Computed values

Formula  Symmetry  Case  Theory  Cell length a [angstrom]  Lattice parameter c [angstrom]  Average distance from the dopant site to its 9 nearest neighbors [angstrom]  per-atom volume change ΔV/V0 [%]
YRh4Ge2  P42/mnm  Ru substituting for Rh, 1 in 16  r²SCAN  7.652  3.856  2.646  0.021